Within PBEsol, Sn substituting for C in Si3CGe2 (space group C2221) (1 in 4) is found to have a calculated E_gap (HOMO-LUMO) of 0.000 eV.
Co₃Rh₂ (space group R3̄m, rhombohedral) was studied in r2SCAN, where its E_f equals 0.03 eV/atom.
The (001) surface of CaIn2Ir4Sn4 (space group I-42m) (4.8 Å film) was studied in r2SCAN+SOC, where its calculated electronic band gap equals 0.00 eV.
Within HSEsol, a (100) slab of ZnAcAsO (space group P4/nmm, tetragonal) (film 6.2 angstroms in thickness) is found to have a calculated electronic band gap of 1.15 eV.
Within HSE06, Br at the Te position in RuLa₃Te (space group C2/m, monoclinic) (1 in every 6 substituted) (remark: doubtful: the cells may differ in a second way, such as a distortion that only some of them made, so their differences needn't come from the stated change) is found to have a near-Fermi-level density of states (DOS, window half-width ≈ 0.4 eV) of 0.548 states/eV per atom.
Within PBEsol+DMFT, Mn2Cu2N (space group P4/mmm) is found to have a largest long-lived d-shell local moment in the paramagnetic state of 3.774 Bohr magnetons and a largest instantaneous d-shell magnetic moment of 3.840 Bohr magnetons.
A thin film exposing the (100) face of AlIn₈ (thickness ≈ 10 Å, Pb substituted for the outermost In) was studied in PBEsol, where its ⟨d_NN⟩ equals 3.082 Å, its z_max − z_min of the atomic positions equals 7.916 Å and its distance from a substituent to the closest unsubstituted atom of the slab equals 3.082 Å.
Sc4HfN5 (space group Immm) was studied in HSE06, where its near-Fermi-level density of states (DOS, window half-width ≈ 0.4 eV) equals 0.120 states/eV per atom.
Within rVV10, a two-dimensional crystal of Zr₃HfS₈ (space group R3̄m, rhombohedral) (3L) is found to have an ionization potential of 6.50 eV.
Within HSE06, TaWSe4 (space group Pmma) is found to have a near-Fermi-level density of states (DOS, window half-width ≈ 0.4 eV) of 0.330 states/eV per atom.
The (010) surface of MnFeGe (space group Pmmn) (5.7 Å film) was studied in r2SCAN, where its γ_surf equals 1.70 J/m².
Within r2SCAN, a neutral Sc vacancy in Ga₂Pd₄ScMg (space group R3̄m, rhombohedral) (vs. pure elements, 32 atoms/cell) is found to have a formation energy E_f of 2.63 eV.
Within r2SCAN, a (101̄0) slab of Cu₃Co₂Zr₃ (space group P6̄2m, hexagonal) (film 11.3 angstroms in thickness) is found to have a ⟨d_NN⟩ of 2.532 Å, a slab thickness between the outermost nuclei of 9.892 Å and a shortest interatomic distance d_min of 2.470 Å.
Ge at the P position (site 1 of 4) in orthorhombic SiP₂ (space group Pnma, orthorhombic) (1 in every 32 substituted) was studied in HSE06+D3(BJ), where its calculated E_gap (HOMO-LUMO) equals 0.889 eV, its total magnetization of the cell equals 1 Bohr magnetons and its largest atomic spin magnetic moment equals 0.252 Bohr magnetons.
Within HSE06, Cs2PtCl4 (space group P4/mmm) is found to have a lattice parameter along the a axis of 7.525 Å and a lattice parameter c of 4.766 Å.
Ga at the Si position (next to 5 Ni, 2 Pd and 2 Pt) in Ni₅Pd₂PtSi₄ (space group Pm, monoclinic) (1 in every 8 substituted) was studied in MACE-MPA-0 (machine-learned potential), where its substitution energy E_sub equals 0.39 eV.
The (110) surface of Hf2ZrTaSi2 (space group Fmm2) (4.5 Å film) was studied in HSE06, where its calculated electronic band gap equals 0.00 eV.
Within r2SCAN, a neutral O vacancy (next to 2 La and 2 Lu) in LuYLa₄O₉ (space group Cm, monoclinic) (vs. pure elements, 30 atoms/cell) is found to have a formation energy E_f of 6.88 eV.
Within SOGGA, Bi at the Te position in SnK₂SeTe (space group P2₁/m, monoclinic) (x_Bi = 25%) (remark: doubtful) is found to have a total magnetization of the cell of 0.455 Bohr magnetons and a largest atomic spin magnetic moment of 0.051 Bohr magnetons.
Within Stillinger-Weber (force field), Zn₂Cd₃SeTe₂S₂ (space group Pm, monoclinic) is found to have a modulus of rigidity (Hill average) of 29.95 GPa, a polycrystalline Young's modulus (Hill) of 77.42 GPa, a maximum zone-centre phonon frequency ω_max of the modelled cell of 407.7 1/cm, an energy relative to the composition-weighted average of Cd₃Zn₂SeTe₄ and Cd₃Zn₂SeS₄ in their R3m forms of 23.34 meV atom⁻¹, a VRH Poisson's ratio of 0.292 and a polycrystalline longitudinal sound velocity of 4.353 km s⁻¹.
In₃Sr₇O₂ (space group P2/m, monoclinic) was studied in SCAN+rVV10, where its near-Fermi-level density of states (DOS, window half-width ≈ 0.4 eV) equals 0.429 states/eV per atom.
Within r2SCAN, Cd at the Ga position (site 2 of 5) in AlGa₅AsSb₅ (space group P3m1, trigonal) (1 in every 15 substituted) is found to have a substitution energy E_sub of 0.71 eV.
Within LDA, N at the O position (site 4 of 4) in TiSi₃O₈ (space group P2/m, monoclinic) (x_N = 12.5%) is found to have a total magnetization of the cell of 0.978 Bohr magnetons and a largest atomic spin magnetic moment of 0.285 Bohr magnetons.
Within r2SCAN, Sn₂NiFeNb₂ (space group I4̄2d, tetragonal) is found to have a hole effective mass (harmonic mean over directions) of 1.945 m_0, a modulus of rigidity (Hill average) of 81.73 GPa, a polycrystalline Young's modulus (Hill) of 210.2 GPa, an elastic stiffness c11 of 301.5 GPa, an elastic stiffness c12 of 93.92 GPa and an elastic stiffness c13 of 94.20 GPa.
Within HSE06, InPd₃Ag₃Sb (space group Imm2, orthorhombic) is found to have a near-Fermi-level density of states (DOS, window half-width ≈ 0.4 eV) of 0.304 states/eV per atom.
Within r2SCAN, AuFrSe (space group Cmcm, orthorhombic) is found to have a lattice parameter along the a axis of 7.407 Å, a lattice parameter b of 8.820 Å and a lattice parameter c of 7.108 Å.
CrZrGe (space group P6̄2m, hexagonal) was studied in MS-PBEl (remark: doubtful: it includes the strain energy of another functional's geometry), where its E_f equals -0.53 eV/atom.
Within HSE06, the (311) surface of CaF2 (space group Fm-3m) (11.4 Å film) is found to have a calculated electronic band gap of 7.55 eV. Experimentally, bulk CaF2 (fluorite, Fm-3m) has a band gap of 12.0 eV.
A (010) slab of Al₄InAs₂Sb₃ (space group Cm, monoclinic) (film 6.4 angstroms in thickness) was studied in HSE06, where its calculated minimum vertical band gap equals 1.017 eV.
A neutral Cs vacancy in CsK3Cu2P2 (space group Pm) (32-atom cell, from the pure elements) was studied in LDA (remark: doubtful: it includes the strain energy of another functional's geometry), where its formation energy E_f equals 1.11 eV.
Zn at the B position in Mg₃BN₃ (space group P4/mmm, tetragonal) (1 in every 8 substituted) was studied in r2SCAN (remark: doubtful), where its total magnetization of the cell equals 1 Bohr magnetons.
Within r2SCAN+D3(BJ)-ATM, a neutral Cu interstitial in Al₃CuLa₃Si₂ (space group P31m, trigonal) (27-site supercell) is found to have a near-Fermi-level density of states (DOS, window half-width ≈ 0.4 eV) of 0.379 states/eV per atom.